DFT results

V3Au (Pm-3m, No. 221) / LAK / N(E) within ~0.2 eV of EF: 1.594 states/eV per atom / mean Fermi velocity ⟨vF⟩: 2.709 10⁵ m/s
Fe4Pt6CoNi (P4/mmm), at 2 GPa / DFT-r2SCAN / N(E) within ~0.4 eV of EF: 0.728 states/eV per atom / electron spin polarization in an energy window around EF: -58.36 % / largest local magnetic moment (spin contribution): 3.266 Bohr magnetons
LaY2Co4Pb2 (C2/m, No. 12), on the lattice of LaY2Co4Ga2 / DFT-r2SCAN / N(E) within ~0.2 eV of EF: 0.661 states/eV per atom / electron spin polarization in an energy window around EF: -33.90 % / largest local magnetic moment (spin contribution): 1.315 Bohr magnetons
BaMn4O7 (P6_3/m, No. 176) / HSE12s (remark: not the ground state) / magnetization M: 1.33 μB per atom